Computed values

According to r2SCAN, Sc2Cu9Ga in P4/mmm has a density of 7.515 g/cm³, a mean distance to the nearest neighbour of 2.599 Å, a lattice constant a of 3.924 Å, a lattice constant c of 10.50 Å and a mean distance from the Cu site to its 12 nearest neighbours of 2.678 Å.